DFT results

| Formula | Space group | Method | Result |
|---|---|---|---|
| Hg2OS | P21/c | r2SCAN+rVV10 | crystal density 9.02 g/cm³; energy relative to competing phases 4 meV atom⁻¹; atomisation energy per atom 2.41 eV atom⁻¹ |
| ScPd2Ge | Fm-3m, No. 225 | DFT (r2SCAN) | crystal density 8.58 g/cm³; energy relative to competing phases 92 meV atom⁻¹; atomisation energy per atom 4.81 eV atom⁻¹; D(EF) 0.43 per eV per atom |
| Ga(CO3)F | P21/m, No. 11 | r2SCAN+rVV10 | crystal density 3.94 g/cm³; energy relative to competing phases 30 meV atom⁻¹; atomisation energy per atom 5.28 eV atom⁻¹ |
| LiMgAlIrO6 | C2, No. 5 | DFT (r2SCAN) | crystal density 5.26 g/cm³; energy relative to competing phases 152 meV atom⁻¹; atomisation energy per atom 5.05 eV atom⁻¹ |
| Sr2Ga3Si4 | C2/m, No. 12 | DFT (r2SCAN) | crystal density 3.90 g/cm³; energy relative to competing phases 68 meV atom⁻¹; atomisation energy per atom 3.76 eV atom⁻¹; D(EF) 0.23 per eV per atom |
| BiMoSbSe5 | P-1, No. 2 | r2SCAN+rVV10 | crystal density 6.65 g/cm³; energy relative to competing phases 46 meV atom⁻¹; atomisation energy per atom 3.57 eV atom⁻¹ |
| KFeO2 | Cc, No. 9 | r2SCAN+U | crystal density 3.34 g/cm³; energy relative to competing phases -53 meV atom⁻¹ |
| CoIr7 | Fm-3m | DFT (r2SCAN) | crystal density 20.90 g/cm³; energy relative to competing phases 1 meV atom⁻¹; atomisation energy per atom 6.82 eV atom⁻¹; D(EF) 0.76 per eV per atom |
| Sn3Si3Bi | P1, No. 1 | DFT (r2SCAN) | crystal density 5.14 g/cm³; energy relative to competing phases 57 meV atom⁻¹; atomisation energy per atom 3.67 eV atom⁻¹; D(EF) 0.00 per eV per atom |
| Al2B5 | P63/mmc, No. 194 | DFT (r2SCAN) | crystal density 2.85 g/cm³; energy relative to competing phases 214 meV atom⁻¹; atomisation energy per atom 5.30 eV atom⁻¹; D(EF) 0.16 per eV per atom |
| Au2Ga2SiO4 | P1 | DFT (r2SCAN) | crystal density 8.05 g/cm³; energy relative to competing phases 59 meV atom⁻¹; atomisation energy per atom 4.93 eV atom⁻¹; D(EF) 0.08 per eV per atom |
| TiGeO4 | P21/c, No. 14 | DFT (r2SCAN) | crystal density 5.18 g/cm³; atomisation energy per atom 5.85 eV atom⁻¹ |